{"compound": "bare rutile TiO2(110)", "system": "surface Ti atom (bonded to 5 O, and to N of the adsorbate; 1.2 Å below the adsorbate-free surface's top heavy atom; one of 2 alike) beside the adsorbed product of the step N2H4 → NHNH2* + H* (N2H4 dissociates at a bond to H), coverage 0.87 per nm²", "method": "PBEsol ΔSCF on r2SCAN+rVV10 geometries", "remark": "the product may have lower forms; less sure for a transition metal in a compound", "Ti 2p3/2 binding energy shift relative to the substrate peak [eV]": -0.10}